Calculated properties

Task: estimate the r2SCAN result for SrCa3CdO5 (R3m).
Answer: shear modulus μ 65 GPa and elastic modulus 165 GPa

Task: estimate the r2SCAN result for Ta2MoC3 (P63/mmc).
Answer: shear modulus μ 202 GPa and elastic modulus 507 GPa

Task: estimate the r2SCAN result for SrTe₂O₇ (P2₁2₁2₁).
Answer: shear modulus μ 29 GPa and elastic modulus 78 GPa

Task: estimate the r2SCAN result for MgFeIr₂ (Fm3̄m).
Answer: shear modulus μ 109 GPa and elastic modulus 278 GPa

Task: estimate the r2SCAN result for Ca4Tc5O20 (I41/a).
Answer: shear modulus μ 20 GPa and elastic modulus 52 GPa

Task: estimate the r2SCAN result for Na4Hf3Ti9N16 (Pm).
Answer: shear modulus μ 111 GPa and elastic modulus 275 GPa

Task: estimate the r2SCAN result for Mg₅RhPd₅Pb (I4̄m2).
Answer: shear modulus μ 39 GPa and elastic modulus 104 GPa

Q: What does r²SCAN+D4 give for Bi2O3 (P2/c)?
A: The shear modulus μ is 22 GPa and the elastic modulus is 58 GPa.
Measurements on Bi2O3 (β (tetragonal)) find a Young's modulus of 90 GPa (490 nm film on fused quartz, (021) oriented, nanoindentation).